| Compound | System | Functional | Remark | Ground-state-site segregation energy from an interstitial site in bulk NiAl (negative if energetically favourable) [eV] |
|---|---|---|---|---|
| interstitial H at the coincidence interface of NiAl(110) with two sheets of graphene | one solute atom per 1.04 nm², matched at 9:20 surface cells, rotated by 30°, graphene strained by 0.8% and -1.2% | rev-vdW-DF2 | not checked against measurements; an idealized interface, with no sites tried inside the graphene | -1.08 |
| interstitial H at the metastable form of the coincidence interface of NiAl(110) with N-terminated wurtzite AlN(000-1) | one solute atom per 0.93 nm², matched at 8:11 surface cells, rotated by 12.4°, AlN strained by 3.7% and -2.7% | RPBE | not checked against measurements; an idealized interface, with no sites tried inside the AlN; the clean interface may be only metastable | -0.70 |
| interstitial N at the Σ3 (112)[1-10] symmetric tilt grain boundary in CsCl-type NiAl | one solute atom per 0.80 nm² | RPBE | not checked against measurements | -0.62 |